Simulation summary

## AlReGe in I4mm, No. 107
r2SCAN results
modulus of rigidity: 164 GPa
Young's modulus: 390 GPa

## orthorhombic perovskite calcium zirconate
r2SCAN results
modulus of rigidity: 94 GPa
Young's modulus: 236 GPa
experiment: Young's modulus 180 GPa (ceramic)

## ZnInAlSe4 in I-4
r2SCAN results
modulus of rigidity: 22 GPa
Young's modulus: 56 GPa

## SrAlSiN3 in Cc
r2SCAN results
modulus of rigidity: 102 GPa
Young's modulus: 255 GPa

## TiV(PO4)2 in C2/m
r2SCAN+U results
modulus of rigidity: 68 GPa
Young's modulus: 170 GPa

## Hf3Zr2N4 in C2/m
r2SCAN results
modulus of rigidity: 125 GPa
Young's modulus: 317 GPa

## Ti4Cd3 in I4/mmm
PBEsol results
modulus of rigidity: 46 GPa
Young's modulus: 120 GPa

## cobalt titanate in R3̄, No. 148
r2SCAN+U results
modulus of rigidity: 77 GPa
Young's modulus: 204 GPa

## Cu₂SiTe₂Se in Cc, No. 9
r2SCAN+rVV10 results
modulus of rigidity: 29 GPa
Young's modulus: 75 GPa

## TaSiAs in P4/nmm
r2SCAN results
modulus of rigidity: 110 GPa
Young's modulus: 271 GPa

## RuSc₃Si₃ in Pnma, No. 62
r2SCAN results
modulus of rigidity: 78 GPa
Young's modulus: 193 GPa

## Mg3Hg2Se5 in Imm2
r2SCAN results
modulus of rigidity: 16 GPa
Young's modulus: 43 GPa

## Cu3Ga3SnSe8 in P-4
r2SCAN results
modulus of rigidity: 28 GPa
Young's modulus: 70 GPa

## Ga₂Y₇Te₂ in Imm2, No. 44
r2SCAN+rVV10 results
modulus of rigidity: 35 GPa
Young's modulus: 89 GPa

## Bi₃Sc₄Se in Cmmm, No. 65
PBEsol results
modulus of rigidity: 38 GPa
Young's modulus: 96 GPa

## Cr₄Mn₅O₁₂ in P1̄, No. 2
r2SCAN+U results
modulus of rigidity: 60 GPa
Young's modulus: 161 GPa

## CuGd₃O₆ in Ia3̄, No. 206
r2SCAN+U results
modulus of rigidity: 42 GPa
Young's modulus: 113 GPa

## Ge₅Se₆ in C2/m, No. 12
r2SCAN+rVV10 results
modulus of rigidity: 26 GPa
Young's modulus: 67 GPa

## Zr₅Ge₃ in P6₃/mcm, No. 193
r2SCAN results
modulus of rigidity: 80 GPa
Young's modulus: 200 GPa

## Bi₄Pt₃Ce₃ in I4̄3d, No. 220, no spin
r2SCAN results
modulus of rigidity: 40.8 GPa
Young's modulus: 107 GPa

## In₃Te₂Se₂ in C2/m, No. 12
r2SCAN+rVV10 results
modulus of rigidity: 24 GPa
Young's modulus: 62 GPa

## body-centered orthorhombic beryllium hydride
r2SCAN results
modulus of rigidity: 26 GPa
Young's modulus: 60 GPa

## Ca₆N₃I₂Br in P3̄m1, No. 164
r2SCAN results
modulus of rigidity: 38 GPa
Young's modulus: 92 GPa

## EuMoO4 in I41/a
r2SCAN+U+rVV10 results
modulus of rigidity: 39 GPa
Young's modulus: 100 GPa